We ran r2SCAN on Ni₂CrS₄ in #74 and found that its shear modulus is 42 GPa and its Young's modulus is 107 GPa.
We ran r2SCAN on TaBeB in P-6m2 and found that its shear modulus is 239.6 GPa and its Young's modulus is 547 GPa.
We ran r2SCAN on Zr5Bi in Cmmm and found that its shear modulus is 30 GPa and its Young's modulus is 83 GPa.
When Cu₂InBS₄ in #82 is calculated with r2SCAN, the shear modulus is 39 GPa and the Young's modulus is 102 GPa.
When Pb₃SiTe₄ in #221 is calculated with r2SCAN+rVV10, the shear modulus is 30.5 GPa and the Young's modulus is 75 GPa.
When Li₂BeGeS₄ in #121 is calculated with r2SCAN, the shear modulus is 27 GPa and the Young's modulus is 70 GPa.
When Al₄SnO₇ in #31 is calculated with r2SCAN, the shear modulus is 37 GPa and the Young's modulus is 91 GPa.
We ran r2SCAN+U on AlVO₃ in #148 and found that its shear modulus is 114.6 GPa and its Young's modulus is 297 GPa.